DFT results

Co2Ge3 [C2/c] | BEEF-vdW | density of states within about 0.2 eV of the Fermi energy 0.481 states/eV per atom
(0 0 1) Co1 P2 Ru1 surface [P2<sub>1</sub>/m, monoclinic], 5.8-Å-thick slab | r²SCAN+rVV10 (remark: doubtful) | density of states within about 0.2 eV of the Fermi energy 0.723 states/eV per atom
(0 0 1) Ga1 Ge2 Pd8 surface [Immm, orthorhombic], 11.6-Å-thick slab | r²SCAN+SOC | density of states within about 0.2 eV of the Fermi energy 0.411 states/eV per atom
Co2 Mn1 Se6 [C2/m, monoclinic], two-dimensional structure, 1 monolayer | rVV10 | density of states within about 0.2 eV of the Fermi energy 0.506 states/eV per atom | spin polarisation near the Fermi level 9.87 % | max. atomic spin moment m<sub>s</sub> 2.751 μ_B
(1 0 0) Mo3 Ta4 surface [C2/m, monoclinic], 10.1-Å-thick slab | optB86b-vdW | density of states within about 0.2 eV of the Fermi energy 0.863 states/eV per atom
PtCu3Zn [C2/m] | HSE | density of states within about 0.2 eV of the Fermi energy 0.221 states/eV per atom
Zr4CN3 [P-3m1] | HSE | density of states within about 0.2 eV of the Fermi energy 0.218 states/eV per atom
(1 0 1) Co2 In1 Nb2 surface [P4/mbm, tetragonal], 8.4-Å-thick slab | BLYP | density of states within about 0.2 eV of the Fermi energy 0.948 states/eV per atom
(1 1 0) Hf1 Ir1 Mn1 Rh1 surface [F-43m, cubic], 6.6-Å-thick slab | HISS | density of states within about 0.2 eV of the Fermi energy 0.336 states/eV per atom | max. atomic spin moment m<sub>s</sub> 4.498 μ_B
TiAu3Zn2 [P4/mmm] | r²SCAN | density of states within about 0.2 eV of the Fermi energy 0.430 states/eV per atom | spin polarisation near the Fermi level 9.23 % | max. atomic spin moment m<sub>s</sub> 0.858 μ_B
Ti2CoIn [C2/m], (100) surface, 12.3 Å film | r²SCAN | density of states within about 0.2 eV of the Fermi energy 0.817 states/eV per atom
(11-20) Hf1 N2 Zr1 surface [P6<sub>3</sub>/mmc, hexagonal], 6.3-Å-thick slab | GGA-PBEsol | density of states within about 0.2 eV of the Fermi energy 0.362 states/eV per atom